| crystal | symmetry | case | theory | IP [eV] | observed |
|---|---|---|---|---|---|
| cubic InP | F-43m | (110) surface, 12.5 Å thin film | PBE+D3(BJ) | 5.2 | ionisation energy = 5.69 eV ((110) face, photothreshold) |
| Ga2AlP2Sb | P3m1 | (11-20) surface, 8.0 Å thin film | PBEsol | 5.0 | - |